{"compound": "TiTaPt2AlCu3", "space_group": "Pmm2", "system": "-1% biaxial strain in the (001) plane", "method": "EAM (force field)", "remark": "doubtful: it relaxed to a cell whose proportions differ from the given one's by over 8%", "energy relative to the unstrained cell [meV/atom]": 1.229, "mean in-plane stress, positive in tension [GPa]": -1.415}
{"compound": "GaRuU", "space_group": "P6̄2m", "system": "uniaxial [0001] strain of +2.25%, laterally clamped", "method": "PET-OMat-S (machine-learned potential)", "energy relative to the unstrained cell [meV/atom]": 6.416, "uniaxial stress, positive in tension [GPa]": 4.952}
{"compound": "HfBaAsPO₈", "space_group": "Cm", "system": "+1.6% equibiaxial strain in (100)", "method": "PET-OMat-S (machine-learned potential)", "energy relative to the unstrained cell [meV/atom]": 3.419, "mean in-plane stress, positive in tension [GPa]": 2.115}
{"compound": "Cu₂SrO₄", "space_group": "I4₁/a", "system": "+2.4% shear, axes [110] and [001]", "method": "SevenNet-0 (machine-learned potential)", "energy relative to the unstrained cell [meV/atom]": 0.847, "shear stress [GPa]": 0.908}
{"compound": "PdSiTe", "space_group": "Pca2₁", "system": "ε_biax = +3% in the (100) plane, all other strains zero", "method": "SevenNet-l3i5 (machine-learned potential)", "energy relative to the unstrained cell [meV/atom]": 20.76, "mean in-plane stress, positive in tension [GPa]": 4.760}
{"compound": "kesterite ZnAg₂SiS₄", "system": "-3% equibiaxial strain in (001)", "method": "DFT-PBEsol", "energy relative to the unstrained cell [meV/atom]": 8.473, "mean in-plane stress, positive in tension [GPa]": -2.240}
{"compound": "VZr₂N₃", "space_group": "Immm", "system": "uniaxial [100] strain of +1%, laterally clamped", "method": "SevenNet-0 (machine-learned potential)", "energy relative to the unstrained cell [meV/atom]": 1.434, "uniaxial stress, positive in tension [GPa]": 4.036}
{"compound": "chalcopyrite-type SnZnSb₂", "system": "-3% equibiaxial strain in (110)", "method": "DFT (r2SCAN)", "energy relative to the unstrained cell [meV/atom]": 18.30, "mean in-plane stress, positive in tension [GPa]": -3.167}
{"compound": "Al₂In₃Sb₃As₂", "space_group": "Cm", "system": "-2% equibiaxial strain in (001)", "method": "DFT-PBEsol", "energy relative to the unstrained cell [meV/atom]": 6.609, "mean in-plane stress, positive in tension [GPa]": -1.816}
{"compound": "Ru₆Mo", "space_group": "C2/m", "system": "-1.6% equibiaxial strain in (001)", "method": "SevenNet-l3i5 (machine-learned potential)", "energy relative to the unstrained cell [meV/atom]": 8.497, "mean in-plane stress, positive in tension [GPa]": -6.122}
{"compound": "GaTlF₆", "space_group": "R3̄", "system": "-1.5% equibiaxial strain in (0001)", "method": "DFT (r2SCAN)", "energy relative to the unstrained cell [meV/atom]": 1.425, "mean in-plane stress, positive in tension [GPa]": -0.678}
{"compound": "AgTi₂", "space_group": "I4/mmm", "system": "uniaxially strained by +1.5% along [100]", "method": "EAM (force field)", "energy relative to the unstrained cell [meV/atom]": 1.139, "uniaxial stress, positive in tension [GPa]": 1.216}